Computed values

LuO6SbSn (space group P2_1/c)
functional: HSE
V/N: 12.3 Å^3/atom